DFT (PBE) gives NiAs-type NiSe (under biaxial strain of +1% in the (11-20) plane) a density of states within about 0.2 eV of the Fermi level of 0.598 states/eV per atom.

HSE06@PBE gives willemite-II Si3N4 (I-43d) (under biaxial strain of -0.5% in the (111) plane) a theoretical band gap of 5.51 eV. Experiment gives unstrained Si3N4 (amorphous) a band gap of 5.0 eV (approximate value).

DFT (PBE) gives In2Ca2O5 (Ima2) (under biaxial strain of +0.5% in the (001) plane) a longest distance from In to its first shell of neighbours of 2.286 Å and a strain normal to the (001) plane of -0.349 %.

SevenNet-l3i5 (machine-learned potential) gives Nb3N2 (R-3m) a bulk modulus of 194 GPa.

MACE-MPA-0 (machine-learned potential) predicts that Ta2AuCu (Pmmm) has a bulk modulus of 191 GPa.

DFT (PBE) gives Co3Mn3AsSbP (P-6) a volume of 13.2 Å³/atom.

LAK predicts that NbTiCl6 (Fm-3m) has a density of states within about 0.2 eV of the Fermi level of 0.730 states/eV per atom.

PBEsol+SOC gives SnNiCoSi (P4mm) ((001) biaxial strain, ε∥ = -1.5%, ε⊥ = 0) a mean Fermi velocity of 3.563 10⁵ m/s.

PET-OMAD-S (machine-learned potential) gives Hf2TiMoN4 (R3m) (remark: without LO-TO splitting) a highest zone-center phonon of 581 cm-1.

PET-OMat-S (machine-learned potential) predicts that VTa5C3N3 (Imm2) has a volume of 11.6 Å³/atom.

DFT (PBEsol) predicts that TlScSe2 (R-3m) has a lowest optical phonon at the zone centre (negative if imaginary) of 48.37 cm⁻¹.

DFT (PBE) gives AlGa2N2P (P3m1) a theoretical band gap of 0.00 eV.

rev-vdW-DF2 predicts that Pb2SeTe (R-3m) has a volume of 31.7 Å³/atom.

DFT (PBE) predicts that α′-Ag3In (Pm-3m) has a density of states within about 0.2 eV of the Fermi level of 0.289 states/eV per atom and a mean Fermi velocity of 12.50 10⁵ m/s.

DFT (PBE) gives NbTaV2O8 (Imm2) a lattice constant a of 6.687 Å, a lattice constant b of 6.691 Å, a lattice constant c of 6.002 Å, a density of 6.231 g/cm³, a mean distance to the nearest neighbour of 1.981 Å and a shortest distance from V to its first shell of neighbours of 1.975 Å.

DFT (PBEsol) predicts that AlInMg3O6 (R3m) has a formation energy of -2.35 eV/atom.

PET-OMAD-S+D3(BJ) (machine-learned potential) predicts that Ga3InSeS3 (P3m1) has a formation energy of -0.62 eV/atom.

DFT (PBEsol) predicts that InAgSe2 (R-3m) has a density of 7.278 g/cm³, a mean distance to the nearest neighbour of 2.789 Å, a lattice constant a of 3.937 Å, a lattice constant c of 19.41 Å and a shortest distance from Ag to another atom of 2.791 Å. Experimentally, InAgSe2 (R-3m) has a = 3.947, c = 19.884 Å (α-NaFeO2 type, 300 K, high-pressure phase, metastable at 1 bar). Experimentally, InAgSe2 (chalcopyrite, I-42d) has a density of 5.81 g/cm³ (X-ray).

PBEsol+U gives colquiriite-type CrCaLiF6 (shear strain of +4.5% between the [1-100] and [0001] directions) a largest spin moment on one atom of 2.769 μB.

DFT (r2SCAN) gives CuIn2Bi2 (I4mm) a theoretical band gap of 0.00 eV.

PET-OMat-S (machine-learned potential) predicts that BiLiCd (P4/nmm) (lattice parameters set to MgLiBi values) has a lowest optical phonon at the zone centre (negative if imaginary) of 15.73 cm⁻¹.

DFT (r2SCAN) predicts that NaHgBr2 (R-3m) has a volume of 28.5 Å³/atom.

DFT (PBEsol) predicts that GeSi5C5Sn (R3) has a theoretical band gap of 1.60 eV.

PET-MAD-S 1.6 (machine-learned potential) predicts that Al9ScLu2 (P-3m1) has an elastic constant C44 of 54.57 GPa, a Poisson's ratio (Hill average) of 0.199, a longitudinal speed of sound in a polycrystal of 5.576 km/s, a transverse speed of sound in a polycrystal of 3.418 km/s and an elastic Debye temperature of 428.8 K.